Simulation summary

Q: What does hybrid DFT (HSE06) give for intermetallic Ca₂Cu₃ in P3̄m1, #164?
A: The bulk elastic modulus is 33 GPa.

Task: estimate the DFT-PBEsol result for LaIr3Cu2 in P6/mmm.
Answer: bulk elastic modulus 203 GPa

Q: What does PET-MAD-S 1.6 (machine-learned potential) give for titanium rhodium germanide (TiRhGe) in P6̄2m, #189?
A: The bulk elastic modulus is 168 GPa.

Task: estimate the DFT-PBEsol result for intermetallic SrCdZn in P4/nmm, #129.
Answer: bulk elastic modulus 36 GPa

Task: estimate the MACE-MPA-0 (machine-learned potential) result for strontium cadmium oxide (SrCdO₂) in P3₁21, #152.
Answer: bulk elastic modulus 74 GPa

Q: What does r²SCAN+rVV10 give for Zr2MoSe3Te3 in P3m1?
A: The bulk elastic modulus is 33 GPa.

Task: estimate the DFT-PBEsol result for In₂AlGaSbAs₃ in Cm, #8.
Answer: bulk elastic modulus 57 GPa

Q: What does rVV10 give for SnMoS₃Te in P3m1, #156?
A: The bulk elastic modulus is 33 GPa.

Q: What does DFT-PBEsol give for Na₂LiOCl in P4/mmm, #123?
A: The bulk elastic modulus is 41 GPa.

Q: What does DFT (r2SCAN) give for zinc-blende BP?
A: The bulk elastic modulus is 170 GPa.
Experimentally, BP (F-43m) has a bulk modulus of 173 GPa.

Q: What does PET-MAD-S 1.6 (machine-learned potential) give for beryllium mercury sulfide (BeHg₃S₄) in P4̄3m, #215?
A: The bulk elastic modulus is 64 GPa.

Q: What does rev-vdW-DF2 give for Mg₃GeO in Pm3̄m, #221?
A: The bulk elastic modulus is 80 GPa.

Task: estimate the DFT-PBEsol result for magnesium cadmium oxide (MgCd₂O₃) in P3̄m1, #164.
Answer: bulk elastic modulus 147 GPa

Task: estimate the MACE-MPA-0 (machine-learned potential) result for ordered Ag₂Te₀.₅Se₀.₅ in P4mm, #99.
Answer: bulk elastic modulus 16 GPa

Q: What does PET-OMat-S (machine-learned potential) give for HgZnSSe in Cm?
A: The bulk elastic modulus is 52 GPa.

Task: estimate the DFT-PBEsol result for intermetallic ScZr₃Ga₂ in P4̄m2, #115.
Answer: bulk elastic modulus 103 GPa

Task: estimate the PET-OMat-S (machine-learned potential) result for lanthanum zinc platinum oxide (La₂ZnPtO₆) in R3̄, #148.
Answer: bulk elastic modulus 149 GPa

Task: estimate the HISS result for strontium gold silicide (Sr₂Au₃Si) in R3̄m, #166.
Answer: bulk elastic modulus 71 GPa

Q: What does rVV10 give for beryllium magnesium tin phosphide (BeMgSn₂P₄) in I4̄2m, #121?
A: The bulk elastic modulus is 64 GPa.

Q: What does vdW-DF3-opt1 give for magnesium rhodium boride (MgRh₃B) in Pm3̄m, #221?
A: The bulk elastic modulus is 194 GPa.

Q: What does DFT (r2SCAN) give for calcium ruthenium oxide (CaRu₂O₆) in P3̄1m, #162?
A: The bulk elastic modulus is 109 GPa.

Q: What does DFT-PBEsol give for intermetallic LaNi₃Ag₂ in Cmmm, #65?
A: The bulk elastic modulus is 123 GPa.

Q: What does DFT-PBEsol give for rubidium sodium thorium oxide (Rb₂Na₂ThO₄) in C2/m, #12?
A: The bulk elastic modulus is 42 GPa.

Q: What does PET-OMAD-S (machine-learned potential) give for indium gallium aluminum phosphide (InGa₂Al₃P₆) in Pmm2, #25?
A: The bulk elastic modulus is 78 GPa.